O₃ on GaAs(100)-(2×2) terminated by As-S dimers, not dissociated, surface concentration 0.78E14 cm-2
functional: r²SCAN+rVV10
remark: at best metastable, as a reacted form is lower in r2SCAN+rVV10
surface distortion energy: 0.61 eV
adsorbate distortion energy: 1.89 eV
ΔE_int of the deformed adsorbate and slab: -4.10 eV
adsorption energy contribution from nonlocal vdW correlation: -0.17 eV
adsorption ΔZPE: 0.04 eV
highest-frequency harmonic mode of the adsorbate: 913 cm^-1

SiHMe3 adsorbed on bare rutile TiO2(110), coverage 0.87 per nm², intact
functional: r²SCAN+rVV10
remark: at best metastable, as a reacted form is lower in r2SCAN+rVV10
surface distortion energy: 0.09 eV
adsorbate distortion energy: 0.05 eV
ΔE_int of the deformed adsorbate and slab: -1.08 eV
adsorption energy contribution from nonlocal vdW correlation: -0.39 eV

BCl₃ on clean Si(111)-(2×2) with adatoms and rest atoms, not dissociated, surface concentration 0.65E14 cm-2
functional: r²SCAN+rVV10
remark: at best metastable, as a reacted form is lower in r2SCAN+rVV10
surface distortion energy: 0.16 eV
adsorbate distortion energy: 1.49 eV
ΔE_int of the deformed adsorbate and slab: -3.05 eV
adsorption energy contribution from nonlocal vdW correlation: -0.31 eV
adsorption ΔZPE: 0.00 eV
highest-frequency harmonic mode of the adsorbate: 671 cm^-1

N2O adsorbed on GaN(0001), with NH2 on three in four of the top Ga atoms and NH3 on the rest, coverage 0.95 per nm², intact
functional: r²SCAN+rVV10
remark: the slab has an unscreened polarization field
surface distortion energy: 0.01 eV
adsorbate distortion energy: 0.00 eV
ΔE_int of the deformed adsorbate and slab: -0.23 eV
adsorption energy contribution from nonlocal vdW correlation: -0.12 eV
adsorption ΔZPE: 0.01 eV
highest-frequency harmonic mode of the adsorbate: 2343 cm^-1

HBr adsorbed on amorphous Ta2O5 with 4.7 OH per nm², coverage 0.79 per nm², intact
functional: r²SCAN+rVV10
remark: one small patch, and a learned potential made the glass; the surface is metastable, as it has a lower form; at best metastable, as a reacted form is lower in r2SCAN+rVV10
surface distortion energy: 0.14 eV
adsorbate distortion energy: 0.04 eV
ΔE_int of the deformed adsorbate and slab: -0.66 eV
adsorption energy contribution from nonlocal vdW correlation: -0.19 eV
adsorption ΔZPE: 0.04 eV
highest-frequency harmonic mode of the adsorbate: 1960 cm^-1